Simulation summary

compound & case & functional & remark & solution energy (against a free Li atom) [eV] \\
\hline
an extra Li atom in amorphous Zn2SiO4 & charge +1, Fermi level at mid-gap, mean over cells' lowest sites & HSE06 on r2SCAN geometries & not checked against measurements; a learned potential made the glass & -4.58 \\